Calculated properties

Within DFT (LDA), Bi₂Li₄NaCs (P3m1) (remark: doubtful: it includes the strain energy of another functional's geometry) is found to have an energy of mixing from CsNa5Bi2 and CsLi5Bi2 in the P3m1 structure of 3.335 meV/atom.

Within PBEsol+SOC, CsNa4LiBi2 (P3m1) (remark: doubtful: it includes the strain energy of another functional's geometry) is found to have an energy of mixing from CsNa5Bi2 and CsLi5Bi2 in the P3m1 structure of 26.51 meV/atom.